orthorhombic GaIn3N3Sb (Pmm2); DFT-PBE; DOS near E_F (about ±0.2 eV): 0.135 states/eV per atom
clinoenstatite (MgSiO3) (P21/c), +3.6% uniaxial strain along [100]; DFT-PBEsol; energy relative to the unstrained structure: 7.689 meV per atom; longitudinal stress in uniaxial tension (+) or compression (−): 6.659 GPa
cubic BaLaO6Ti2 (Fm-3m); DFT (LDA); calculated density: 6.536 g/cm3; mean nearest-neighbour (NN) spacing: 2.113 Å; cell length a: 7.806 Å; ⟨d⟩ from the Ti site to its 6 NNs: 1.951 Å
monoclinic Al3La3N2O6 (Cm), uniaxial strain ε = +2.4% along [001]; PET-OMat-S (machine-learned potential); energy relative to the unstrained structure: 4.260 meV per atom; longitudinal stress in uniaxial tension (+) or compression (−): 3.663 GPa
trigonal CoNi2Si6 (P-3m1), -0.75% equibiaxial strain in (0001); revPBE; V/N: 13.3 Å^3/atom
monoclinic AuCuIn4Sn4 (C2); DFT-PBEsol; DOS near E_F (about ±0.2 eV): 0.404 states/eV per atom
GeSb2S4 (R3m), +1% uniaxial strain along [0001]; LAK; calculated minimum direct energy gap: 0.462 eV
rhombohedral copper(I) aluminate (R3m); DFT (LDA); minimum optical phonon frequency ω_min at the Γ point (imaginary modes negative): 41.94 1/cm